Simulation summary

| formula | space group | theory | ΔHf [eV/atom] |
|---|---|---|---|
| Zn2CuPd6 | Fmmm, No. 69 | DFT (r2SCAN) | -0.35 |
| TaMgTeO6 | P-31c, No. 163 | DFT (r2SCAN) | -2.12 |
| BrF | P212121 | r²SCAN+rVV10 | -0.60 |
| H5Se | Cm, No. 8 | r²SCAN+rVV10 | 0.06 |
| CuY2Ge4O12 | P-1, No. 2 | r²SCAN+U | -2.38 |
| SrIrSn3 | I4mm | DFT (r2SCAN) | -0.52 |
| W4VTa3 | P4/mmm, No. 123 | DFT (r2SCAN) | -0.07 |
| Ru3NbZr2 | Cmmm, No. 65 | DFT (r2SCAN) | -0.55 |
| AuPdSrBa | F-43m, No. 216 | DFT (r2SCAN) | -0.63 |
| MgLi4PoO6 | C2, No. 5 | DFT (r2SCAN) | -1.90 |
| ZrTb2Na2Se6 | C2/m, No. 12 | r²SCAN+rVV10 | -1.85 |
| GaZn3Cu4Sr2 | P-4m2, No. 115 | DFT (r2SCAN) | -0.17 |
| GaNbRu2 | P4/mmm, No. 123 | DFT (r2SCAN) | -0.48 |
| Ag2BaSiSe2S2 | C2, No. 5 | r²SCAN+rVV10 | -0.99 |
| GaAgI4 | I-4, No. 82 | r²SCAN+rVV10 | -0.48 |
| In2ZnCa3 | Cmmm, No. 65 | DFT (r2SCAN) | -0.46 |
| FeMnLi4O6 | C2, No. 5 | r²SCAN+U | -2.02 |
| Pt2Pd5Ni5 | C2/m, No. 12 | DFT (r2SCAN) | -0.02 |
| C11H14N2O7S | P21 | r²SCAN+rVV10 | -0.43 |
| Al3TlCs2F12 | R-3m, No. 166 | DFT (r2SCAN) | -3.52 |
| Au5Pd6La | Immm, No. 71 | DFT (r2SCAN) | -0.35 |
| Np2AcRb3O9 | P-3m1, No. 164 | r²SCAN+U | -2.88 |
| Sr2RaPo3 | P-3m1, No. 164 | r²SCAN+rVV10 | -1.75 |
| TmGdRb2O4 | P-3m1, No. 164 | DFT (r2SCAN) | -2.94 |